DFT results

| crystal | space group | theory | remark | bulk modulus [GPa] |
|---|---|---|---|---|
| Zr4CN2O | P2/m | MACE-MPA-0 (machine-learned potential) | - | 237 |
| BeCu2Br3Cl | Cm | PBEsol | - | 30 |
| HfCo2ZnGe2 | P-3m1 | PBEsol | - | 166 |
| Al4PAs2Sb | P-42m | LDA | - | 73 |
| NbMoCu6 | P4/mmm | MACE-MPA-0 (machine-learned potential) | - | 181 |
| MgCd4SeS4 | I-4 | PET-OMAD-S+D3(BJ) (machine-learned potential) | - | 62 |
| GaAlNP | R3m | MACE-MPA-0 (machine-learned potential) | - | 88 |
| Cd5In2S8 | I-4m2 | PET-OMAD-S (machine-learned potential) | - | 44 |
| CsLiTeBrCl5 | P1 | PBEsol | - | 12 |
| ScCuTe2 | P-421m | PBEsol | - | 56 |
| ordered In0.125Ga0.875Sb | R3m | PBEsol | - | 50 |
| RuPdSi | F-43m | PBEsol | - | 214 |
| MgHg2Zn3O6 | P3m1 | PBEsol | - | 117 |
| ScPtNiSn | F-43m | HSE06 | - | 150 |
| RbLiTa2O6 | Pmm2 | PET-MAD-S 1.6 (machine-learned potential) | - | 145 |
| Ta3AlB8 | P6/mmm | PBEsol | - | 262 |
| Sr4Mn4Sn3Ge | I4mm | PET-OMat-S (machine-learned potential) | not the ground state | 35 |
| HfTaCd | P4/nmm | PBEsol | - | 113 |
| Ba2TiS2Se2 | I4/mmm | PBEsol | - | 58 |
| ZrTi5W2Zn4 | I4/mmm | PBEsol | - | 139 |
| RbGaO2 | I-42d | MACE-MPA-0 (machine-learned potential) | - | 61 |
| NbNiSn | F-43m | HSE12s | - | 163 |
| CsKAuP | Ama2 | PBEsol | - | 21 |
| Nb2Ir3Pt3 | Fmmm | HSE06 | - | 318 |
| Sc3Zr3Ru3CuPt2 | Imm2 | PBEsol | - | 164 |
| Co4MnFe3 | Im-3m | MEAM (force field) | - | 207 |
| AgCuTl2Te4 | I-4 | PBEsol | - | 43 |
| HfTaNbAl9 | Fmm2 | PBEsol | - | 128 |
| ordered GdAs0.2Sb0.8 | I4/mmm | MACE-MPA-0 (machine-learned potential) | - | 58 |
| Sr3AsBr3 | Pm-3m | SG4 | - | 32 |
| LiFeI4 | I-4 | PBEsol | - | 7 |
| Ca2N2H | C2/c | PBEsol | - | 55 |